DFT results

r²SCAN+rVV10 predicts that Na₂ZnGeBr₆ in R3 has a mean Na Bader volume of 9.6 Å3, a mean Zn Bader volume of 16.6 Å3, a mean Ge Bader volume of 19.6 Å3 and a mean Br Bader volume of 39.8 Å3.
r2SCAN predicts that ordered Rb₀.₂₅Na₀.₇₅Li₃SiO₄ in I4/m has a mean Rb Bader volume of 22.6 Å3, a mean Na Bader volume of 8.2 Å3, a mean Li Bader volume of 3.0 Å3, a mean Si Bader volume of 2.8 Å3 and a mean O Bader volume of 17.2 Å3.
r2SCAN predicts that YFe₂Ni in R3̄m has a mean Y Bader volume of 14.9 Å3, a mean Fe Bader volume of 15.4 Å3 and a mean Ni Bader volume of 15.8 Å3.
r2SCAN gives TaNbAu2 in Pmma a mean Ta Bader volume of 16.9 Å3, a mean Nb Bader volume of 15.7 Å3 and a mean Au Bader volume of 19.0 Å3.
r²SCAN+rVV10 gives CsIn₂Br₃ in Pmc2₁ a mean Cs Bader volume of 38.6 Å3, a mean In Bader volume of 28.0 Å3 and a mean Br Bader volume of 40.0 Å3.
r2SCAN gives Zr3RhAl3Si2 in P-62m a mean Zr Bader volume of 14.8 Å3, a mean Rh Bader volume of 29.8 Å3, a mean Al Bader volume of 8.6 Å3 and a mean Si Bader volume of 25.7 Å3.
r2SCAN gives Ba4GaSbO8 in Cmmm a mean Ba Bader volume of 23.4 Å3, a mean Ga Bader volume of 7.4 Å3, a mean Sb Bader volume of 8.8 Å3 and a mean O Bader volume of 13.9 Å3.
r²SCAN+rVV10 gives niobium oxide dichloride in C2/m a mean Nb Bader volume of 11.2 Å3, a mean O Bader volume of 14.4 Å3 and a mean Cl Bader volume of 27.2 Å3.